According to r2SCAN+rVV10, W2S3Te (space group #6) has a mean electron effective mass of 0.55 electron masses. At the r2SCAN level, Na3LiZn2Ge2Se8 (space group #1) shows a mean electron effective mass of 0.34 electron masses. At the r2SCAN level, ZnY4Se7 (space group #8) shows a mean electron effective mass of 0.57 electron masses. According to HSE06+D3(BJ), Zn3Sb6Se2S (space group Cm) has a mean electron effective mass of 0.22 electron masses. At the optB88-vdW level, Sn3SeS5 (space group #146) shows a mean electron effective mass of 0.36 electron masses. According to LDA, Be4MgSe4Te (space group #44) has a mean electron effective mass of 0.41 electron masses. At the GFN1-xTB (tight binding) level, TiSi3C4 (space group #156) shows a mean electron effective mass of 1.76 electron masses. According to r2SCAN+rVV10, Fr2Cd2BrCl5 (space group #38) has a mean electron effective mass of 0.37 electron masses. According to r2SCAN, LiN3 (space group #166) has a mean electron effective mass of 1.56 electron masses. According to r2SCAN, Ba2MgSeO6 (space group Fm-3m) has a mean electron effective mass of 0.33 electron masses. At the LAK level, K2Mg2AsP (space group #99) ((1,1) superlattice) shows a mean electron effective mass of 0.22 electron masses. According to PBEsol, KAuBr2 (space group P63/mmc) has a mean electron effective mass of 0.57 electron masses. According to WC, BeZn3S4 (space group #215) has a mean electron effective mass of 0.22 electron masses. At the LDA level, Sr3As2 (space group #164) shows a mean electron effective mass of 0.39 electron masses. According to r2SCAN, LaTeF (space group #187) has a mean electron effective mass of 0.29 electron masses. According to HSE06, Ag2CdSnS2Se2 (space group #42) has a mean electron effective mass of 0.13 electron masses.